Calculated properties

| compound | case | functional | remark | net growth per cycle (GPC) of Cu at 300 °C [atoms/nm²] | net growth per cycle (GPC) of Cu at 400 °C [atoms/nm²] |
|---|---|---|---|---|---|
| thermal ALD of Cu on Cu(111) from Cu(hfac)(cod), then O3, then H2 | doses: 10 Pa for 2 s then 100 Pa for 10 s then 100 Pa for 10 s, with 5 s purges, cod: 1,5-cyclooctadiene, hfac: hexafluoroacetylacetonate | a mean-field microkinetic model on RPBE//rev-vdW-DF2 (worse than guessing on published processes) | this model missed its lab check; the precursor already loosens a ligand as it lands; the model has no sink for the precursor's carbon, so any that stays limits growth; saturation is unsure, as dense layers rebuild the surface; no growth of Cu; that may be false, as this functional puts deposition too far uphill | 0.00 | 0.00 |